Li2SnF6 (P-31m) (on the lattice of Li2PbF6) was studied in LDA, where its theoretical direct band gap equals 5.428 eV.